Simulation summary

## monoclinic C13H11Br2N2Sb in Cm, -0.8% biaxial strain in the (001) plane
BEEF-vdW results
theoretical minimum vertical band gap: 2.050 eV

## FeCo2NiPd in P-1, P-1 order with 80% unlike pairs
WC results
near-Fermi-level density of states (DOS, window half-width ≈ 0.4 eV): 1.014 states/eV per atom
spin polarization near the Fermi level: -60.46 %
maximum spin magnetic moment on a single atom: 2.638 Bohr magnetons

## Hf3Pt in Pm-3n, on the lattice of Ti3Pt
PBEsol results
near-Fermi-level density of states (DOS, window half-width ≈ 0.2 eV): 0.877 states/eV per atom

## Al2TeS in P4/mmm
PBEsol results
formation energy: -0.29 eV per atom

## rhombohedral Hg4Mg3Se7 in R3m
PBEsol results
formation energy: -0.63 eV per atom

## trigonal Cr3W3C2N4 in P3m1
WC results
magnetization M: 0.49 μB per atom

## BaSrPb in P4/nmm
HSE06 results
theoretical minimum vertical band gap: 0.346 eV
hole conductivity effective mass (directional harmonic mean): 0.211 m₀
G_VRH: 12.87 GPa
E_Hill: 32.29 GPa
single-crystal elastic constant C11: 42.42 GPa
single-crystal elastic constant C12: 4.14 GPa

## CeIrAl4Ga2 in P4/mmm, +6.75% shear strain between [110] and [001]
r2SCAN+SOC results
theoretical E_gap: 0.00 eV